* RbBrF2 (space group P6_3/mmc), -2% (0001) biaxial strain: revTPSS strain energy 2.782 meV/atom, mean in-plane normal stress in the tension-positive convention -0.357 GPa
* WC-type hafnium monosulfide (space group P-6m2), -1.2% (11-20) biaxial strain: PET-MAD-S 1.6 (machine-learned potential) strain energy 4.877 meV/atom, mean in-plane normal stress in the tension-positive convention -3.876 GPa
* Nb3B4 (space group Immm), +4.5% shear strain between [010] and [001]: PET-OMat-S (machine-learned potential) strain energy 14.71 meV/atom, shear stress 9.868 GPa
* ordered Mg0.25Cd0.5Zn0.25O (space group R3m), shear strain of +1.8% between the [0001] and [11-20] directions: DFT-PBEsol strain energy 0.211 meV/atom, shear stress 0.270 GPa
* Ta4Nb3 (space group P6/mmm), -3.6% (0001) biaxial strain, out-of-plane dimension fixed: MACE-MPA-0 (machine-learned potential) strain energy 85.33 meV/atom, mean in-plane normal stress in the tension-positive convention -22.03 GPa
* WO2Cl2 (space group Pmc21), -3% biaxial strain in the (100) plane, other dimensions held: rVV10 strain energy 23.88 meV/atom, mean in-plane normal stress in the tension-positive convention -6.132 GPa
* L10 VPt, +2% (001) biaxial strain, out-of-plane dimension fixed: PET-OMat-S (machine-learned potential) strain energy 17.46 meV/atom, mean in-plane normal stress in the tension-positive convention 9.525 GPa
* ordered Sc0.5In0.25Ga0.25N (space group P3m1), uniaxial strain ∥ [0001]: +1.6%, transverse dimensions constant: DFT (r2SCAN) strain energy 1.834 meV/atom, axial stress under uniaxial loading (tensile positive) 2.989 GPa
* zinc-blende ZnO, +4.5% [001] uniaxial strain: PET-OMat-S (machine-learned potential) strain energy 5.425 meV/atom, axial stress under uniaxial loading (tensile positive) 3.337 GPa
* stannite-type Cu2HgSiTe4, +1% (110) biaxial strain: PET-MAD-S 1.6+D3(BJ) (machine-learned potential) strain energy 1.873 meV/atom, mean in-plane normal stress in the tension-positive convention 1.024 GPa
* ordered AlP0.5As0.5 (space group P3m1), +3% [0001] uniaxial strain: SevenNet-0+D3(BJ) (machine-learned potential) strain energy 6.853 meV/atom, axial stress under uniaxial loading (tensile positive) 3.515 GPa
* ordered In0.25Ga0.75N (space group Amm2), -1% (001) biaxial strain: PET-OMAD-S (machine-learned potential) strain energy 1.694 meV/atom, mean in-plane normal stress in the tension-positive convention -2.209 GPa